First-principles data

* 4H-SiC [P63mc], N migration by the interstitial mechanism, path: the lowest for long-range travel within one plane, charge 0: r²SCAN (remark: a rival form or path lies close; the supercell may bias an open shell's anisotropy; not checked against measurements) migration barrier at a hydrostatic volume change of -1.5% 2.417 eV, migration barrier at a hydrostatic volume change of +1.5% 2.455 eV, migration barrier at -2% biaxial strain in the (001) plane 2.520 eV, migration barrier at +2% biaxial strain in the (001) plane 2.294 eV, migration barrier at -1% strain under uniaxial stress along [100] in the most favourable orientation 2.439 eV, migration barrier at +1% strain under uniaxial stress along [100] in the most favourable orientation 2.405 eV